Compound & Case & Method & Remark & Result \\
\hline
H atom transfer from adsorbed HCHO to the Al-terminated Ni2Al3(10-11) surface, leaving HCO* & - & rev-vdW-DF2 & the barrier may be too low, as DFT didn't follow the whole path & transition-state C–H bond length for the bond being broken 1.88 Å; rigid-slab imaginary frequency at the first-order saddle point, given as a positive number 470 1/cm; Bader charge on the adsorbate in the transition state (net) -1.66 e; zero-point energy contribution to the forward activation barrier -0.16 eV \\
the reaction CHCHCHCHCCH* + O* → CHCCHCHCCH* + OH* on W(110) & - & rev-vdW-DF2 & - & transition-state C–H bond length for the bond being broken 1.61 Å; H-O bond length in the transition state (forming bond) 1.28 Å; rigid-slab imaginary frequency at the first-order saddle point, given as a positive number 1533 1/cm; Bader charge on the adsorbate in the transition state (net) -3.24 e; zero-point energy contribution to the forward activation barrier -0.14 eV \\
bond-breaking step that turns adsorbed Ru(C2H5)F4 into adsorbed Ru(C2H4)F4 plus hydrogen adatom on Al/Ru-terminated RuAl(110) & - & rev-vdW-DF2 & - & transition-state C–H bond length for the bond being broken 1.77 Å; rigid-slab imaginary frequency at the first-order saddle point, given as a positive number 418 1/cm; Bader charge on the adsorbate in the transition state (net) -2.26 e; zero-point energy contribution to the forward activation barrier -0.18 eV \\
bond scission in N(CH3)2* yielding CH3NCH2* + H* on Al-terminated Al3Ta(110) after adsorption of an additional 17.2 Al atoms nm⁻² & in-plane cell area 1.4 nm² & rev-vdW-DF2 & the barrier may be too high, as the path starts above the reactants' lowest state; the saddle has no imaginary mode on a rigid slab & transition-state C–H bond length for the bond being broken 2.35 Å; Bader charge on the adsorbate in the transition state (net) -0.90 e; zero-point energy contribution to the forward activation barrier -0.17 eV \\
reaction Ru(cymene)(tmm)* → Ru(cyclo[C(CH(CH3)2)CHCHC(CH2)CHCH])(tmm)* + H* on Ru(0001) precovered with 3.8 NH per nm² & 1.59 nm² cell, cymene: p-cymene, tmm: trimethylenemethane & rev-vdW-DF2 & - & transition-state C–H bond length for the bond being broken 1.42 Å; rigid-slab imaginary frequency at the first-order saddle point, given as a positive number 840 1/cm; Bader charge on the adsorbate in the transition state (net) -0.26 e; zero-point energy contribution to the forward activation barrier -0.12 eV \\
step in which adsorbed CH2CH(CH2)O and adsorbed O react to give adsorbed CH2CH(CH)O and adsorbed OH on Pt(111) & - & rev-vdW-DF2 & - & transition-state C–H bond length for the bond being broken 1.36 Å; H-O bond length in the transition state (forming bond) 1.23 Å; rigid-slab imaginary frequency at the first-order saddle point, given as a positive number 1384 1/cm; Bader charge on the adsorbate in the transition state (net) -0.83 e; zero-point energy contribution to the forward activation barrier -0.17 eV \\
reaction Ni(dmap)2* → Ni(CH3N(CH3)CH2C(CH3)O)(dmap)* + H* on Al/Ni-terminated NiAl(110) precovered with 1.8 dmap per nm² & 1.64 nm² cell, dmap: 1-dimethylamino-2-propoxide & rev-vdW-DF2 & the barrier may be too high, as the path starts above the reactants' lowest state; the layer rearranges into a higher form than its reference, and a lower one may exist; the search may have missed a lower arrangement of the layer & transition-state C–H bond length for the bond being broken 2.17 Å; rigid-slab imaginary frequency at the first-order saddle point, given as a positive number 311 1/cm; Bader charge on the adsorbate in the transition state (net) 0.07 e; zero-point energy contribution to the forward activation barrier -0.19 eV \\
reaction ZrCpCl3* → Zr(cyclo[CCHCHCHCH])Cl3* + H* on Al-terminated D023-ZrAl3(110) & - & rev-vdW-DF2 & further bonds break past the saddle & transition-state C–H bond length for the bond being broken 1.49 Å; rigid-slab imaginary frequency at the first-order saddle point, given as a positive number 1257 1/cm; Bader charge on the adsorbate in the transition state (net) -2.11 e; zero-point energy contribution to the forward activation barrier -0.19 eV \\
the reaction Ir(C2H4)2(acac)* → Ir(CH3C(O)CC(CH3)O)(C2H4)2* + H* on Ir(211) precovered with 2.2 B per nm² & 1.82 nm² cell, acac: acetylacetonate & rev-vdW-DF2 & - & transition-state C–H bond length for the bond being broken 1.51 Å; rigid-slab imaginary frequency at the first-order saddle point, given as a positive number 892 1/cm; Bader charge on the adsorbate in the transition state (net) -0.62 e; zero-point energy contribution to the forward activation barrier -0.23 eV \\
the reaction CHCHCHCHCCHCH* → CHCHCCHCCHCH* + H* on Al/Cu-terminated η2-CuAl(001) (axes b < c < a) & - & rev-vdW-DF2 & - & transition-state C–H bond length for the bond being broken 1.60 Å; rigid-slab imaginary frequency at the first-order saddle point, given as a positive number 895 1/cm; Bader charge on the adsorbate in the transition state (net) -3.23 e; zero-point energy contribution to the forward activation barrier -0.20 eV \\
CHCCHCHCHCCH* → CHCCHCHCHCC* + H* on Rh(100) & - & rev-vdW-DF2 & - & transition-state C–H bond length for the bond being broken 1.58 Å; rigid-slab imaginary frequency at the first-order saddle point, given as a positive number 800 1/cm; Bader charge on the adsorbate in the transition state (net) -0.79 e; zero-point energy contribution to the forward activation barrier -0.14 eV \\
reaction Ni(dmap)2* → Ni(CH3N(CH3)CH2C(CH3)O)(dmap)* + H* on Ni(111) & dmap: 1-dimethylamino-2-propoxide & rev-vdW-DF2 & - & transition-state C–H bond length for the bond being broken 1.68 Å; rigid-slab imaginary frequency at the first-order saddle point, given as a positive number 881 1/cm; Bader charge on the adsorbate in the transition state (net) -0.25 e; zero-point energy contribution to the forward activation barrier -0.19 eV \\
surface reaction CH3O* → HCHO* + H* over θ-CuAl2(101) (Al/Cu termination) & - & rev-vdW-DF2 & - & transition-state C–H bond length for the bond being broken 1.88 Å; rigid-slab imaginary frequency at the first-order saddle point, given as a positive number 605 1/cm; Bader charge on the adsorbate in the transition state (net) -1.13 e; zero-point energy contribution to the forward activation barrier -0.17 eV \\
surface reaction CH3CH2OH_ads → CH2CH2OH_ads + H_ads on Mo(110) with 3.6 × 10¹⁴ cm⁻² of preadsorbed PF3 & in-plane cell area 1.12 nm² & rev-vdW-DF2 & - & transition-state C–H bond length for the bond being broken 1.58 Å; rigid-slab imaginary frequency at the first-order saddle point, given as a positive number 1017 1/cm; Bader charge on the adsorbate in the transition state (net) -0.33 e; zero-point energy contribution to the forward activation barrier -0.17 eV \\
reaction CH3* → CH2* + H* on Si-terminated NiSi2(111) precovered with 3.5 CH3 per nm² & in-plane cell area 1.15 nm² & rev-vdW-DF2 & - & transition-state C–H bond length for the bond being broken 1.72 Å; rigid-slab imaginary frequency at the first-order saddle point, given as a positive number 718 1/cm; Bader charge on the adsorbate in the transition state (net) -1.02 e; zero-point energy contribution to the forward activation barrier -0.15 eV \\
CH3CH(CH2)NC(CH2)NCH(CH3)CH3* → CH3CH(CH3)NC(CH2)NCH(CH2)CH2* + H* on the Ni/Si-terminated NiSi(010) surface (lattice parameters b < a < c) & - & rev-vdW-DF2 & - & transition-state C–H bond length for the bond being broken 1.69 Å; rigid-slab imaginary frequency at the first-order saddle point, given as a positive number 779 1/cm; Bader charge on the adsorbate in the transition state (net) -2.20 e; zero-point energy contribution to the forward activation barrier -0.15 eV \\
CH3* → CH2* + H* over Al/Ir-terminated IrAl(110) already carrying 7.8 CH3/nm² & in-plane cell area 1.02 nm² & rev-vdW-DF2 & - & transition-state C–H bond length for the bond being broken 1.58 Å; rigid-slab imaginary frequency at the first-order saddle point, given as a positive number 728 1/cm; Bader charge on the adsorbate in the transition state (net) -0.72 e; zero-point energy contribution to the forward activation barrier -0.19 eV \\
the reaction C2H2* → CHC* + H* on Ru/Si-terminated CsCl-type RuSi(110) precovered with 14.4 Si per nm² & 0.97 nm² cell & rev-vdW-DF2 & the barrier may be too high, as the path starts above the reactants' lowest state; the surface itself rearranges; the barrier may be too low, as DFT didn't follow the whole path & transition-state C–H bond length for the bond being broken 1.56 Å; rigid-slab imaginary frequency at the first-order saddle point, given as a positive number 815 1/cm; Bader charge on the adsorbate in the transition state (net) -2.75 e; zero-point energy contribution to the forward activation barrier -0.16 eV \\
CH3NC(CH3)NC* → CH2NC(CH3)NC* + H* on Co(0001) & - & rev-vdW-DF2 & - & transition-state C–H bond length for the bond being broken 1.54 Å; rigid-slab imaginary frequency at the first-order saddle point, given as a positive number 953 1/cm; Bader charge on the adsorbate in the transition state (net) -0.84 e; zero-point energy contribution to the forward activation barrier -0.16 eV \\